First-principles data

| crystal | system | method | remark | quadrupole coupling C_Q of ⁷¹Ga [MHz] |
|---|---|---|---|---|
| amorphous InGaZnO4 of low density (5.24 g/cm³) | Ga atom (bonded to 4 O at 1.83 to 1.91 Å) (the higher in coupling of 2 such), defect-free, quenched sample 7 | LAK on r2SCAN geometries | such values missed their lab check; a learned potential made the glass | 10.3 |